Simulation summary

Formula, Symmetry, Case, Method, Remark, Highest optical phonon frequency at Γ [cm^-1]
AlGa2Tl2Sb5, R3m, -, r²SCAN, without LO-TO splitting, 309
PdSiSO2, Pmma, at 4 GPa, rVV10, without LO-TO splitting, 969
NbRb2F4, I4/mmm, on the lattice of Cs2NbF4, PET-MAD-S 1.6 (machine-learned potential), without LO-TO splitting, 456
TlLi2PO4, I-42m, -, r²SCAN, without LO-TO splitting, 983
Zn2BeMgS4, P3m1, -, SevenNet-0 (machine-learned potential), without LO-TO splitting, 568
ordered V2Si0.25Ge0.75, P422, on the lattice of Mo8SiGe3, GGA-PBEsol, without LO-TO splitting, 400
PdPt2Ni, P4/mmm, -, PET-OMat-S (machine-learned potential), without LO-TO splitting, 237
ordered Ba0.5Ca0.5LiP, P-3m1, -, r²SCAN, without LO-TO splitting, 409
TaNaCs2Se4, I-42m, -, r²SCAN, without LO-TO splitting, 273
Al3PtNb2, Cmmm, +2% biaxial strain in the (001) plane, r²SCAN, without LO-TO splitting, 345
AlKSi, P63/mmc, -, LDA, without LO-TO splitting, 453
CsCdP, P4/nmm, -, r²SCAN, without LO-TO splitting, 244